{"formula": "As1 Hf4 P1 Sc2", "sg": "C2/m, no. 12", "case": "periodic 2/2 multilayer", "xc": "hybrid DFT (HSE06)", "E_f [eV/atom]": -0.79}
{"formula": "Au1 Ni4", "sg": "Immm, no. 71", "xc": "MS-B86bl", "density of states within about 0.4 eV of the Fermi energy [states/eV per atom]": 1.119, "electron spin polarization in an energy window around E_F [%]": -69.40, "largest atomic spin magnetic moment [μB]": 0.751}
{"formula": "Bi2 Cl1 I1 Se2", "sg": "P3m1, no. 156", "case": "periodic 1/1 multilayer", "xc": "r²SCAN+D3(BJ)", "E_f [eV/atom]": -0.69}
{"formula": "As1 La1 Ru2 Si1", "sg": "I4mm, no. 107", "xc": "HSE12s+SOC", "density of states within about 0.4 eV of the Fermi energy [states/eV per atom]": 0.331}